Computed values

copper(I) sulfide (P43212, #96), temperature: 600, bands: hse06, carriers: holes, doping: 19 by perturbation theory (r2SCAN) => clamped-ion permittivity ε_∞ used for AMSET transport calculations 11.7
Ba4Zr3O10 (I4/mmm, #139) by DFT-r2SCAN => ρ 6.10 g/cm3, E_compound − E_competing phases 0 meV atom⁻¹, cohesive energy 6.66 eV atom⁻¹
BeAl2SiN4 (I-42m, #121) by DFT-HSE06 => calculated minimum direct band gap 4.69 eV, ρ 3.26 g/cm3, E_compound − E_competing phases 53 meV atom⁻¹
TiGe3O8 (Cmmm, #65), temperature: 300 by DFT-r2SCAN => largest principal value of the r2SCAN BTE lattice thermal conductivity tensor at 300 K 29.31 W/m·K, directionally averaged lattice thermal conductivity κ_l at 300 K for a monoisotopic composition (Peierls–Boltzmann equation, r2SCAN) 24.29 W/m·K, Γ_4ph/Γ_total of heat-carrying phonons at 300 K (r2SCAN, BTE) 3.9 %, phonon mean free path at 50% cumulative lattice thermal conductivity at 300 K (BTE, r2SCAN) 45.3 nm, κ_lat along the a axis at 300 K from the phonon Boltzmann equation in r2SCAN 20.91 W/m·K, κ_L along b at 300 K (r2SCAN, phonon BTE) 20.68 W/m·K
KNaGa2Sb8 (Pmn21), temperature: 300 by r2SCAN+rVV10 => κ_ph ∥ c (300 K, BTE, r2SCAN) 0.38 W/m·K
CdSb2 (Pna21, #33), (301) slab by DFT-r2SCAN (remark: may be polar) => γ_surf 0.38 J/m^2
Sr2Hg2Nb3O10 (I4/mmm, #139) by r2SCAN+rVV10 => magnetic moment per atom 0.00 μB per atom
platinum disulfide (R-3m, #166), gap: HSE06, wavelength: 589, thickness: 500 by r2SCAN with independent particles and HSE06's gap => polarization anisotropy of the absorption onset 0.25 eV, absorption coefficient at 589 nm 4.61 per μm, photovoltaic efficiency limit for an absorber thickness of 500 nm 16.9 %, ion-clamped dielectric constant within the independent-particle approximation (IPA) 11.72